According to DFT (PBE), LiCl (space group Pm-3m) has an energy relative to the rock-salt phase of 282.1 meV per atom.
At the DFT-LDA level, GeS (space group F-43m) shows an energy relative to the rock-salt phase of 399.0 meV per atom.
At the DFT-LDA level, rock salt AgCl (space group Fm-3m) (starting from the P21/m structure) (remark: doubtful: it includes the strain energy of another functional's geometry) shows an energy relative to the rock-salt phase of -0.14 meV per atom.
At the SevenNet-0 (machine-learned potential) level, α-GeTe (space group R3m) shows an energy relative to the rock-salt phase of -13.03 meV per atom.
According to r2SCAN meta-GGA, anti-NiAs-type NbN (starting prototype: NiAs) (remark: doubtful: it includes the strain energy of another functional's geometry) has an energy relative to the rock-salt phase of -52.76 meV per atom.
At the r2SCAN meta-GGA level, wurtzite MgO shows an energy relative to the rock-salt phase of 116.7 meV per atom.
At the WC level, PbTe (space group Pm-3m) (remark: doubtful: it includes the strain energy of another functional's geometry) shows an energy relative to the rock-salt phase of 190.0 meV per atom.